Simulation summary

Zn substituting for Hf near the a-HfO2/a-InGaZnO4 interface, at a depth of 0.5 Å in amorphous HfO2 from interface 2, 8-fold coordinated by O by HISS (remark: one site in one model; includes a wider rearrangement of the stack; involves a charge at which the stack's own anions bond to each other; not converged with the cell's size; the same calculation in HSE06 missed its lab check) => thermodynamic transition level ε(+2/0) relative to the valence band maximum of amorphous InGaZnO4 1.88 eV
tin on the gallium site with added hydrogen near the interface of a-Al2O3 on a-InGaZnO4, in the amorphous InGaZnO4, 2.5 Å away from interface 2 by HISS (remark: one site in one model; one charge is only metastable; includes a wider rearrangement of the stack; the same calculation in HSE06 missed its lab check) => thermodynamic transition level ε(+2/+1) relative to the valence band maximum of amorphous InGaZnO4 4.57 eV
carbon on the oxygen site with added hydrogen near the interface of a-SiO2 on a-InGaZnO4, in the amorphous InGaZnO4, 2.2 Å away from interface 2 by TASK (remark: one site in one model; a metastable level in HSE06; includes a wider rearrangement of the stack; the same calculation in HSE06 missed its lab check) => thermodynamic transition level ε(+2/+1) relative to the valence band maximum of amorphous InGaZnO4 1.43 eV